First-principles data

Si: silicon with 1 N and 2 O added, and 2 Si removed, in charge state −1, structure e820ad; PBEsol; E − E_start 0.74 eV
HfO2: monoclinic HfO2 with 2 N added and 1 O removed, in charge state −2, structure e32e8a; DFT-r2SCAN; E − E_start -2.20 eV
Cu: the Cu(100) surface with 2 Cu and 1 Si added, structure 0613c8; PBEsol; E − E_start -0.68 eV
GaN: GaN with 1 Mg and 1 Zn added, and 2 Ga and 1 N removed, structure 97147e; PBEsol; E − E_start -1.04 eV
SiC: 4H-SiC with 1 C, 1 N and 1 O added, and 2 Si removed, structure 39e164; DFT-r2SCAN; E − E_start -0.27 eV
Al2O3: the α-Al2O3(0001) surface with 1 O and 3 H added, structure 4775a2; DFT-r2SCAN; E − E_start -0.88 eV
SiO2: α-quartz with 1 C, 1 Na and 1 O added, in charge state +1, structure 7fecce; PBEsol; E − E_start -0.36 eV
C: diamond with 1 C and 3 H added, in charge state +1, structure e97019; PBEsol; E − E_start -2.22 eV